compound; system; theory; remark; result
4H-SiC; Be-on-Si substitution paired with a Mg-on-Si substitution, 4H polytype, charge -1, spin 1/2, on the hexagonal site of Si and the hexagonal site of Si, about C1 symmetry, nucleus: C with 3 Si at 1.86 to 1.91 Å, 5.5 Å from the atom with the most spin; r²SCAN on HSE06 geometries; may be spin-contaminated; spin density integrated over the atom's Voronoi cell -0.163 electrons
monoclinic HfO2; Sc-on-Hf substitution paired with a Ti-on-Hf substitution, charge 0, spin 1/2, about C1 symmetry, nucleus: Hf with 7 O at 2.05 to 2.23 Å, 2.23 Å from the atom with the most spin; hybrid DFT (HSE06); a lower, rearranged state exists; "spin density integrated over the atom's Voronoi cell -0.013 electrons; local p-channel spin population (PAW-sphere projection) -0.001 electrons; d-projected spin magnetization within the atom's PAW sphere -0.012 electrons"